First-principles data

When a Cu-for-Pd substitution (Cu_Pd) in tetragonal Nb2MnPd in P4/mmm, No. 123 (1/8 substitution) is calculated with DFT-r2SCAN, the substitution energy E_sub is 1.1 eV.

When an Er-for-Bi substitution (Er_Bi) in hexagonal Bi2Si3O9 in P63/m, No. 176 (1/4 substitution) is calculated with DFT-r2SCAN, the substitution energy E_sub is -6.4 eV.

We ran DFT-r2SCAN on a Sc-for-Ni substitution (Sc_Ni) in rhombohedral NiO in R-3m, No. 166 (1/14 substitution) and found that its substitution energy E_sub is -4.3 eV.

When Zn substituting for Pt in Pt2Cu3 in C2/m (1 in 12) is calculated with DFT-r2SCAN, the substitution energy E_sub is -0.6 eV.

We ran DFT-r2SCAN on Si substituting for Sb in Hf2CSb in R-3m (1 in 7) and found that its substitution energy E_sub is 0.4 eV.

We ran DFT-r2SCAN on a Cd-for-Al substitution (Cd_Al) in tetragonal ordered ZrIn0.5Al0.5 in P4/mmm, No. 123 (1/8 substitution) and found that its substitution energy E_sub is 0.9 eV.

When a Sb-for-Ge substitution (Sb_Ge) (9-fold site) in tetragonal Sr5Ge3 in I4/mcm, No. 140 (1/12 substitution) is calculated with DFT-HSE06, the substitution energy E_sub is -1.1 eV.

When a S-for-Te substitution (S_Te) in monoclinic Cu2HgSiSe2Te2 in C2, No. 5 (1/8 substitution) is calculated with DFT-PBEsol, the substitution energy E_sub is -0.5 eV.

When In substituting for Ga in BaAu2GaGe in Cmme (1 in 6) is calculated with DFT-PBEsol, the substitution energy E_sub is 0.1 eV.

We ran vdW-DF2 on a Zr-for-Y substitution (Zr_Y) (next to 1 Sc, 8 Y and 4 Zn) in tetragonal Y2ScZn in P4mm, No. 99 (1/16 substitution) (remark: doubtful: it includes the strain energy of another functional's geometry) and found that its substitution energy E_sub is 0.5 eV.

When a Pb-for-Sn substitution (Pb_Sn) (site 3 of 3) in monoclinic Sn5BiSe6 in C2/m, No. 12 (1/20 substitution) is calculated with DFT-r2SCAN (remark: doubtful: the cells may differ in a second way, such as a distortion that only some of them made, so their differences needn't come from the stated change), the substitution energy E_sub is -0.5 eV.

We ran r2SCAN+D3(BJ)-ATM on a F-for-O substitution (F_O) in trigonal CdGeTeO6 in P312, No. 149 (1/18 substitution) and found that its substitution energy E_sub is 0.2 eV.

We ran DFT-PBEsol on V substituting for Cr in TaWCr2 in Fm-3m (1 in 16) and found that its substitution energy E_sub is -0.1 eV.

We ran r2SCAN+rVV10 on a Cu-for-Ni substitution (Cu_Ni) in O1-NiO2 (1/9 substitution) and found that its substitution energy E_sub is 2.3 eV.

We ran r2SCAN+SOC on a Ta-for-Zn substitution (Ta_Zn) in rhombohedral InGaZnO4 in R3m, No. 160 (1/4 substitution) (remark: doubtful) and found that its substitution energy E_sub is 1.3 eV.

When an In-for-Pb substitution (In_Pb) in cubic Ba4ScPb3O12 in Im-3m, No. 229 (1/6 substitution) is calculated with DFT-PBEsol, the substitution energy E_sub is -0.3 eV.

We ran MACE-MPA-0 (machine-learned potential) on Cu substituting for V in B2 VRu in Pm-3m (1 in 16) and found that its substitution energy E_sub is -0.4 eV.

We ran DFT-r2SCAN on a Sb-for-Sn substitution (Sb_Sn) (site 1 of 2) in orthorhombic Ba2AuSn3 in Fmmm, No. 69 (1/12 substitution) and found that its substitution energy E_sub is -0.2 eV.

When a Sn-for-Bi substitution (Sn_Bi) (site 2 of 2) in rhombohedral SrBi2ZrO6 in R3, No. 146 (1/8 substitution) is calculated with DFT-HSE06, the substitution energy E_sub is 0.5 eV.

When P substituting for N (site 2 of 3) in In2Ga3N5 in I-4m2 (1 in 25) is calculated with DFT (LDA) (remark: doubtful: it includes the strain energy of another functional's geometry), the substitution energy E_sub is 2.1 eV.

When a Zr-for-Pt substitution (Zr_Pt) in LT-TiPtGe (1/8 substitution) is calculated with MS0 (remark: doubtful: it includes the strain energy of another functional's geometry), the substitution energy E_sub is 6.1 eV.

We ran OFR2 on a Zn-for-Al substitution (Zn_Al) in hexagonal LaYPd4Al2 in P-6m2, No. 187 (1/8 substitution) (remark: doubtful: it includes the strain energy of another functional's geometry) and found that its substitution energy E_sub is 0.6 eV.

We ran BLYP on a Mn-for-Ru substitution (Mn_Ru) in tetragonal RuRhPt2Al4 in P4mm, No. 99 (1/4 substitution) (remark: doubtful: it includes the strain energy of another functional's geometry) and found that its substitution energy E_sub is 1.3 eV.

When a Li-for-Ag substitution (Li_Ag) (next to 8 Ag and 4 Ga) in tetragonal ordered Ag3Ga0.5Al0.5 in P4/mmm, No. 123 (1/24 substitution) is calculated with DFT-HSE06, the substitution energy E_sub is -0.6 eV.